Computed values

Within HSE06 hybrid DFT, Ag1 Ba2 Ir1 S4 [C2/m, no. 12] (m/n superlattice, m = 1, n = 1) is found to have a volume of 26.0 Å³ per atom.

Ge1 Ni6 Si1 [Fm-3m, no. 225] (m/n superlattice, m = 1, n = 1) was studied in r2SCAN meta-GGA, where its volume equals 10.7 Å³ per atom.